Calculated properties

Crystal	Space group	Case	Functional	Conduction band minimum below the vacuum level [eV]
RuPSe	P21/c	(010) surface, 5.9 Å film	sX-LDA	4.9
(010) Cs2TlAs surface	Amm2, No. 38	11.2 Å slab	HSE	1.4
(010) SnGeSeTe surface	Cc, No. 9	8.4 Å slab	r²SCAN	4.1
Zr2TiS4Se2	Cm, No. 8	ultrathin sheet, 1-layer	DFT-LDA	5.6